Calculated properties

optB86b-vdW gives hexagonal ScCuSn (P6₃mc, no. 186) a magnetic moment of 0.00 Bohr magnetons per atom.
r2SCAN meta-GGA gives Ti2MnCo2Sb3 (P31) a magnetic moment of 0.50 Bohr magnetons per atom.
r2SCAN meta-GGA predicts that orthorhombic Li₂CrHO₂ (Imm2, no. 44) has a magnetic moment of 0.00 Bohr magnetons per atom.
rev-vdW-DF2 gives aleksite (PbBi₂Te₂S₂) a magnetic moment of 0.00 Bohr magnetons per atom.